DFT results

InGaZnO4 (space group No. 10), substitutional N on the O site neighboring an In vacancy (N_O–V_In), Ga and Zn ordered in rows, charge -1, spin 1/2, on the In site with 6 O at a mean 2.19 Å and the O site with 1 Ga and 3 In at a mean 2.15 Å, about C1 symmetry, nucleus: O with 2 Ga at 1.88 to 1.95 Å and 2 Zn at 2.00 to 2.25 Å, 2.72 Å from the atom with the most spin by r2SCAN on HSE06 geometries (remark: this charge is never the stable one; in a test radical the isotropic part was over 25% off the all-electron value) => a_iso(¹⁷O) -16.7 MHz, ¹⁷O anisotropic HFCC A_aniso (A∥ = A_iso + 2A_aniso) -5.14 MHz
Si(100)-(2×1) with one OH and one H coadsorbed on each dimer in a non-alternating arrangement along the row, O atom (in a molecule with no bond to the surface; bonded to C and Si; accepting 2 H bonds from O) of intact adsorbed SiMe3(OEt), surface concentration Γ = 0.85 nm⁻² by PBEsol ΔSCF on r2SCAN+rVV10 geometries (remark: its lab check passed, but had no case like this; the surface is metastable, as it has a lower form) => O 1s core-level binding energy (CLBE, from the surface's pre-adsorption vacuum level, aligned to one measured peak) 537.57 eV
gas-phase ion-pair formation e⁻ + Cu(acac)(NMe3) → Cu(acac)⁻ + NMe3⁺ + e⁻, acac: acetylacetonato by PBE0-D3(BJ)//ωB97X-D3(BJ) (remark: not checked against measurements) => thermodynamic threshold energy at 0 K 8.42 eV
hydroxylated monoclinic HfO2(-111), with 2.3 terminal OH and 2.3 bridging OH per nm², band of the O-H stretch of hydrogen-bonded OH bonded to two Hf (the 2nd highest in wavenumber of 3 such; one mode per cell) at the reacting site after the step O-H* + TiCl4 → O-TiCl3* + HCl, 1.3 nm² cell by GGA-PBEsol (remark: not checked against measurements; the product may have lower forms) => per-cell infrared absorption intensity for light polarized normal to the surface 20 km/mol
corundum (Al2O3), Ag in an interstitial position (Ag_i), spin-polarized, total moment 2 μB at charge state +3 and 1 μB at charge state +2 by HSE06 hybrid DFT (remark: the same atoms are lower as another defect; such values missed their lab check) => free-to-bound emission linewidth at 0 K (electron capture in charge state +3) 0.74 eV
near-interfacial V_O in an amorphous La2O3/HfO2 bilayer, both layers amorphous, a-HfO2 side, 3.2 Å from interface 2, site with 3 Hf nearest neighbors by TASK (remark: one site in one model; a metastable level in HSE06; the same calculation in HSE06 missed its lab check) => E(+1/0) − EV, with EV of amorphous La2O3 3.26 eV
4H-SiC, antisite Si on the C sublattice neighboring substitutional vanadium on the Si site, lowest-energy configuration for each charge state by HSE06 hybrid DFT (remark: not checked against measurements) => Fermi level above EV at which the stable charge state changes between 0 and -1, for a hydrostatic volume change of -1.5% 2.271 eV, Fermi level above EV at which the stable charge state changes between 0 and -1, for a hydrostatic volume change of +1.5% 2.196 eV, CTL (0/-1) referenced to the valence band edge, -2% in-plane biaxial strain on (001) 2.202 eV, CTL (0/-1) referenced to the valence band edge, +2% in-plane biaxial strain on (001) 2.074 eV, (0/-1) charge transition level above the VBM at -1% strain under uniaxial stress along [100], most favorable defect orientation 2.178 eV, (0/-1) charge transition level above the VBM at +1% strain under uniaxial stress along [100], most favorable defect orientation 2.185 eV
reaction CO* → C* + O* on Si-terminated NiSi2(111) precovered with 7.8 CO per nm², 1.15 nm² of surface per periodic cell by optB88-vdW//rev-vdW-DF2 (remark: the same calculation in rev-vdW-DF2 missed its lab check on clean surfaces' barriers; the layer has a lower arrangement that the search missed; the surface itself rearranges; the layer is metastable) => ETS − E(gas-phase reactant) 0.79 eV, ΔEa,app (covered − clean), with gas-phase reference states -0.37 eV
Cu (space group No. 225), Zn solute atom at the (111) surface, unreconstructed vicinal (332) surface, close-packed B-type steps (triangular microfacet), terrace width 11.7 Å, Zn adatom in an fcc hollow site on the terrace, one per 7.6 Å of step length by GGA-PBEsol (remark: not checked against measurements; on a coarse k-mesh) => site energy referenced to the most favourable on-terrace adatom site 0.01 eV
reaction Rh(C2H4)2(acac)* + O* → Rh(CH3C(O)CHC(CH2)O)(C2H4)2* + OH* on Rh(111) precovered with 7.6 O per nm², 1.57 nm² cell, acac: acetylacetonate by rev-vdW-DF2 (remark: the layer has a lower arrangement that the search missed; the layer rearranges into a higher form than its reference, and a lower one may exist; the search may have missed a lower arrangement of the layer) => C–H distance in the transition state, breaking bond 1.44 angstrom, H···O distance in the TS geometry (bond making) 1.18 angstrom, magnitude of the TS imaginary frequency with the slab atoms held fixed 1125 cm⁻¹, net Bader charge on the adsorbate in the activated complex -0.53 e, ZPE correction to the forward barrier -0.20 eV
organosilicate glass (SiCOH) with CH3/Si = 1/3 (Si30C10O55H30 model), reaction Si-O + H2S → Si-SH + H-O of one molecule with one Si-O bond, at the saddle point for breaking a typical 1.6 Å bond between the Si under attack (4 O neighbors) and the leaving O (2 Si neighbors, bond angle 145°) by r2SCAN+rVV10 (remark: the glass is a bond-switching model) => QTAIM charge of the attacked Si center 3.17 e, net atomic charge of the leaving O from Bader analysis -1.51 e, QTAIM charge of the molecule's S atom -0.49 e, net atomic charge of the transferred H from Bader analysis 0.53 e
HCOOH adsorbed on Mo(110) precovered with 1.1 PhMe per nm², 1.75 nm² of surface per periodic cell by rev-vdW-DF2 (remark: this method missed its lab check on clean surfaces; the clean surface's cell may differ in width) => weakening of adsorption relative to the clean surface (positive if weaker) 0.00 eV
θ-TaN(0001), with a full layer of NH in the places of the next N, reaction N-Ta(NtBu)(NEt2)2* + NH2 → N-Ta(NtBu)(NEt2)(NEtCHMe)* + NH3 (hydrogen abstraction by a radical; following N-H* + Ta(NtBu)(NEt2)3 → N-Ta(NtBu)(NEt2)2* + HNEt2; the grafted Ta is bonded to one N of the surface), cell cross-section 0.89 nm² parallel to the surface by r2SCAN+rVV10 (remark: not checked against measurements; its electronic state is in doubt) => activation energy of the reverse reaction starting from the adsorbed products 0.96 eV
wurtzite ZnO containing 25 at.% beryllium relative to total cations, (0001) film, -1% biaxial strain, Zn36Be12O48 SQS cell, homogeneous polarization switching via the h-BN-like structure by r2SCAN+rVV10 (remark: this method missed its lab check; real films switch at far lower fields) => Ec (intrinsic, max. path slope, forward) 34.0 MV/cm, Ec,int from the path's maximum slope, backward direction 35.0 MV/cm
amorphous In-Ga-Zn oxide (In:Ga:Zn = 3:2:1), O atom (bonded to 1 In, 1 Ga and 1 Zn; 2.57 Å from the defect) at an O vacancy holding one H (charge -1; as H on metal; the missing O was bonded to 1 In and 2 Ga; nearest metals Ga at 1.8 Å, In at 2.4 Å, Ga at 2.8 Å, In at 3.4 Å and Ga at 3.5 Å) by r2SCAN meta-GGA (remark: such values missed their lab check; a learned potential made the glass; it may ionize in a larger cell; metals trap two of the electrons, and in HSE06 such forms are almost never as stable as charge +1) => ¹⁷O quadrupole coupling constant (C_Q) 6.42 MHz, quadrupolar asymmetry 0.11
InAl3As4 (space group No. 215), substitutional Ru on the Al site (Ru_Al), ordered alloy by DD-RSH-CAM => PL FWHM (300 K, hole capture, initial charge -1) 0.26 eV
α-cristobalite SiO2(101) with 4.9 single silanols per nm², band of the symmetric C-H stretch of CH2 bonded to two C (one mode per cell) at the reacting site before the step O-Ru(EtCp)* + N2H4 → O-Ru(NHNH2)* + EtCpH (earlier: Ru(EtCp)(dmpd) binds at O-H and loses dmpd as Hdmpd; dmpd = 2,4-dimethylpentadienyl), 1.6 nm² cell by rev-vdW-DF2 (remark: such values missed their lab check in r2SCAN+rVV10) => band position (harmonic approximation) 2901 cm⁻¹
hydroxylated rutile SnO2(110) (4.7 terminal OH nm⁻², 4.7 bridging OH nm⁻²), reaction O-H* + WF6 → O-WF5* + HF (first ligand exchange), cell cross-section 1.29 nm² parallel to the surface by rev-vdW-DF2//r2SCAN+rVV10 (remark: not checked against measurements; other bonds change too; sensitive to the slab's thickness) => adsorption energy before reaction (negative if bound) -0.39 eV
amorphous In-Ga-Zn-O (In:Ga:Zn = 2:1:3), O atom (bonded to 1 In, 1 Ga and 2 Zn; 2.52 Å from the defect) at interstitial H (charge -1; as a hydroxyl; nearest metals In at 2.3 Å, In at 2.5 Å, Zn at 2.5 Å, Zn at 2.6 Å and Zn at 2.7 Å) by HSE06 on r2SCAN geometries (remark: such values missed their lab check; a learned potential made the glass; metals trap two of the electrons, and in HSE06 such forms are almost never as stable as charge +1) => ¹⁷O quadrupole coupling constant (C_Q) 2.40 MHz
zinc blende AlN co-doped with 16.7% Be and 16.7% Si on the cation sites, relaxed lattice parameters and positions (zero stress), one Al32Be8Si8N48 SQS, no configurational averaging by r2SCAN+rVV10 (remark: not checked against measurements) => energy difference from the wurtzite phase, E − E_wurtzite 10.0 meV per formula unit
Ni2Al3 (space group No. 164), Ar at a vacancy trap on the Al sublattice, lowest-energy Al site by r2SCAN+rVV10 on rescaled r2SCAN geometries (remark: not checked against measurements; includes the vacancy's move to another kind of site) => log10 of the vacancy-to-host-atom ratio at which half of the argon is trapped at 100 °C -48.5, log10 of the vacancy-to-host-atom ratio at which half of the argon is trapped at 400 °C -27.4, log10 of the vacancy-to-host-atom ratio at which half of the argon is trapped at 800 °C -17.6
rhombohedral perovskite LaAlO3, substitutional Fe on the Al site (Fe_Al), spin-polarized, total moment 5 μB at charge state 0 and 4 μB at charge state -1 by HISS + one-dimensional multiphonon theory with HSE06 coupling (remark: from an extrapolated curve; other routes probably dominate; depends on where the coupling is taken; such values missed their lab check badly, and real capture can be far faster) => σn (direct multiphonon, 300 K, q = 0) 5e-20 cm²
zincblende ZnSe, substitutional Sc on the Zn site (Sc_Zn) by r2SCAN meta-GGA => r_min(Sc–Se), charge state q = 0 2.60 angstrom, distance of the Sc atom from the lattice site, charge 0 0.05 angstrom
gaseous CoCp(CO)(NMe3)⁺, doublet, cation of: carbonyl(cyclopentadienyl)(trimethylamine)cobalt by ωB97X-D3(BJ) => Hirshfeld ρs(CO ligand) 0.00, Hirshfeld spin population of the NMe3 ligand 0.01
Cl-covered RuAl(110) (6.0 Cl/nm² on the terrace), etch step *RuCl3 + *Cl → RuCl4(g) (the Ru is an adatom, and takes Cl from the terrace), simulation cell with a 1.00 nm² cross-section parallel to the surface by transition-state theory on r2SCAN+rVV10 (remark: not checked against measurements; r2SCAN+rVV10's magnetism here may be an artefact; the products lie above the transition state; the saddle may be that of another motion) => log10(k [s⁻¹]) of the activated step at 25 °C 10.6, log10(k [s⁻¹]) of the activated step at 250 °C 11.3, log10(k [s⁻¹]) of the activated step at 600 °C 11.7
an extra Fe atom in amorphous Si3N4, charge 0, mean over cells' lowest sites by r2SCAN meta-GGA (remark: this method missed its lab check; a learned potential made the glass; the guest binds to a flaw of the glass in some cells; charge or spin leaves the guest in some cells; an electronic state is unsure) => NN distance around Fe 2.00 angstrom
the gas-phase dissociation TaCl3(OiPr)2 → TaCl3(OiPr) + OiPr by PBE0-D3(BJ)//ωB97X-D3(BJ) (remark: not checked against measurements) => 0 K bond dissociation energy 4.21 eV
reaction HCl* → Cl* + H* on Si-terminated PtSi(011) (axes b < a < c) precovered with 10.1 Si per nm², 1.58 nm² of surface per periodic cell by r2SCAN+rVV10//rev-vdW-DF2 (remark: the same calculation in rev-vdW-DF2 missed its lab check on clean surfaces' barriers) => forward barrier Ea,fwd, referenced to the adsorbed reactant 0.08 eV, reverse activation barrier from the separately adsorbed products 1.73 eV, ETS − E(gas-phase reactant) -0.27 eV, ΔEa,app (covered − clean), with gas-phase reference states -0.12 eV
gaseous Pd(NH2)(hfac), name: amido(hexafluoroacetylacetonato)palladium by r2SCAN-D4//ωB97X-D3(BJ) => singlet-to-triplet electronic energy change 0.28 eV
Se-site substitutional CH in a single layer of GaSe in vacuum by r2SCAN+rVV10 => equilibrium charge state at midgap -1 e
InN(000-1):H, reaction GeH4(g) + H* → GeH3* + H2(g) (exchange with a surface group; the molecule's H atom bonds to the surface group's H atom, and the rest of the molecule stays on the surface) at a surface N atom, 3/4 ML H, 1.30 nm² supercell by r2SCAN+rVV10 (remark: the saddle covers only part of the step) => Bader charge of the reacting N atom at the transition state -1.45 e, Bader charge of the reacting Ge atom at the transition state 1.53 e
monoclinic ZrO2 (space group No. 14), substitutional Cr on the Zr site (Cr_Zr), charge -2, spin 2, about C1 symmetry, nucleus: Zr with 7 O at 2.05 to 2.32 Å, 3.52 Å from the atom with the most spin by HSE06 hybrid DFT (remark: not checked against measurements) => e²qQ/h (⁹¹Zr) 23.5 MHz, η_EFG 0.88